First-principles data

Within r2SCAN meta-GGA, the (100) face of V2Al3 (space group P4/m) (9.0 Å film) is found to have a density of electronic states g(E) within roughly 0.2 eV on either side of the Fermi level of 0.699 states/eV per atom.
The (110) surface of Mn2CoZn (space group F-43m) (4.0 Å film) was studied in GGA-PBEsol (remark: doubtful), where its density of electronic states g(E) within roughly 0.2 eV on either side of the Fermi level equals 0.811 states/eV per atom and its spin polarization around the Fermi energy equals -54.57 %.
The (100) face of Fe2NiGa (space group I4/mmm) (6.9 Å film) was studied in BEEF-vdW, where its density of electronic states g(E) within roughly 0.2 eV on either side of the Fermi level equals 0.904 states/eV per atom, its spin polarization around the Fermi energy equals -53.15 % and its largest local magnetic moment (spin contribution) equals 2.638 Bohr magnetons.
Within GGA-PBEsol, the (11-20) face of Zr2GaN (space group R3m) (8.1 Å film) is found to have a density of electronic states g(E) within roughly 0.2 eV on either side of the Fermi level of 0.640 states/eV per atom.
Within DFT-LDA, the (110) face of trivanadium tetrasulfide (space group C2/m) (6.1 Å film) (remark: not the ground state) is found to have a density of electronic states g(E) within roughly 0.2 eV on either side of the Fermi level of 0.688 states/eV per atom, a spin polarization around the Fermi energy of 23.77 % and a largest local magnetic moment (spin contribution) of 1.349 Bohr magnetons.
Hf2TiSe4Te2 (space group C2/m) was studied in r2SCAN+D3(BJ), where its density of electronic states g(E) within roughly 0.2 eV on either side of the Fermi level equals 0.226 states/eV per atom.
Within r2SCAN+SOC, the (11-20) face of GeSi3C (space group R-3m) (3.6 Å film) (remark: doubtful) is found to have a density of electronic states g(E) within roughly 0.2 eV on either side of the Fermi level of 0.458 states/eV per atom.
A (10-10) film of VMoSi (about 12 Å thick (on the ordered crystal's own axes), with Nb for the outermost V) was studied in HSE12, where its density of electronic states g(E) within roughly 0.2 eV on either side of the Fermi level equals 0.457 states/eV per atom.
Within r2SCAN meta-GGA, the (11-20) face of ordered Hf0.5Ti0.5Ni (space group R-3m) (4.1 Å film) is found to have a density of electronic states g(E) within roughly 0.2 eV on either side of the Fermi level of 1.033 states/eV per atom.
Within GGA-PBEsol, CsCl-type TmAu (space group Pm-3m) is found to have a density of electronic states g(E) within roughly 0.2 eV on either side of the Fermi level of 4.505 states/eV per atom, an avg. Fermi velocity vF of 1.014 10⁵ m/s, a spin polarization around the Fermi energy of -86.18 % and a largest local magnetic moment (spin contribution) of 1.337 Bohr magnetons.
Within vdW-DF-cx, a (10-10) surface slab of AuGa (about 10 Å thick, with Si for the outermost Ga) (remark: doubtful) is found to have a density of electronic states g(E) within roughly 0.2 eV on either side of the Fermi level of 0.341 states/eV per atom.
Within BEEF-vdW, TiIr2RhAl4 (space group R-3m) (remark: not the ground state) is found to have a density of electronic states g(E) within roughly 0.2 eV on either side of the Fermi level of 0.634 states/eV per atom, a spin polarization around the Fermi energy of 52.61 % and a largest local magnetic moment (spin contribution) of 0.969 Bohr magnetons.
Within r2SCAN+SOC, the (001) face of CaPtSi (space group P213) (9.5 Å film) is found to have a density of electronic states g(E) within roughly 0.2 eV on either side of the Fermi level of 0.538 states/eV per atom.
The (100) face of HfCuSi2 (space group P4/nmm) (9.1 Å film) was studied in r2SCAN+SOC, where its density of electronic states g(E) within roughly 0.2 eV on either side of the Fermi level equals 0.457 states/eV per atom.
Within vdW-DF, CaCoSb2 (space group P4/nmm) is found to have a density of electronic states g(E) within roughly 0.2 eV on either side of the Fermi level of 0.493 states/eV per atom, a spin polarization around the Fermi energy of 10.54 % and a largest local magnetic moment (spin contribution) of 0.616 Bohr magnetons.
Within EV93, YScCS (space group R3m) is found to have a density of electronic states g(E) within roughly 0.2 eV on either side of the Fermi level of 0.031 states/eV per atom.